Task: estimate the PBEsol on HSE06 geometries result for lithium at the aluminum position next to gallium at the aluminum position (Li_Al–Ga_Al) in aluminum nitride (AlN) (charge +1, spin 3/2, about Cs symmetry, nucleus: Al with 4 N at 1.87 to 1.89 Å, 1.89 Å from the atom with the most spin, mean of 2 alike).
Answer: ²⁷Al quadrupolar coupling constant 3.02 MHz and ∫(ρ↑ − ρ↓) dV over the atom's Voronoi cell 0.001 electrons